1. H3OBr, V_H^{0} in a sheet, 35-site supercell: HSE06 theoretical largest spacing between adjacent energy levels near the Fermi level 3.964 eV, theoretical energy separation between the highest filled and lowest empty states 1.985 eV, total spin moment m_s of the cell 1 μB, maximum local spin moment 0.448 μB